First-principles data

According to PET-OMat corrected by r2SCAN, by classical dynamics at 300 K, MgVO3 (space group No. 2) (temperature: 1200) has a linear CTE at room temperature (MD, DFT-corrected potential) of 3.8 ppm/K.

According to PET-MAD corrected by r2SCAN, by classical dynamics at 300 K, CrB-type NiB (temperature: 1400) has a linear CTE at room temperature (MD, DFT-corrected potential) of 12.0 ppm/K.